Simulation summary

Crystal	Symmetry	Theory	Result
FePt$_{2}$Cu	Pmmm, #47	r²SCAN + spin-orbit coupling	m$_{orb}$(Fe) for M ∥ b 0.054 Bohr magnetons; m$_{orb}$(Pt) for M ∥ b 0.067 Bohr magnetons; μ$_{orb}$ of Fe (spins ∥ c) 0.074 Bohr magnetons; μ$_{orb}$ of Pt (spins ∥ c) 0.075 Bohr magnetons; μ$_{orb}$ of Cu (spins ∥ c) -0.005 Bohr magnetons
RbPbMn$_{2}$I$_{8}$	P-3, #147	r2SCAN meta-GGA	Curie temperature T$_{C}$ 155 K; mean-field transition temperature T$_{MF}$ 183 K; Weiss temperature θ$_{W}$ 183 K; total magnon bandwidth W$_{mag}$ 29 meV
Rb$_{3}$CaCe$_{3}$S$_{8}$	R-3m, #166	r²SCAN+rVV10	number of electrons in occupied 4p states per Rb atom 6.0; rubidium 4p band centre (filled states only, Fermi level at zero) -11.11 eV; number of electrons in occupied 5d states per Ce atom 2.0; number of electrons in occupied 4f states per Ce atom 1.0; cerium 4f band centre (filled states only, Fermi level at zero) -1.18 eV; number of electrons in occupied 3p states per S atom 4.8
interface between Ag(001) and HfC(110)	-	r²SCAN+rVV10	W$_{sep}$ 2.26 J m-2; effective work of adhesion min(W$_{sep}$, 2γ_metal) 2.26 J m-2; Young contact angle θ$_{Y}$ 42 degrees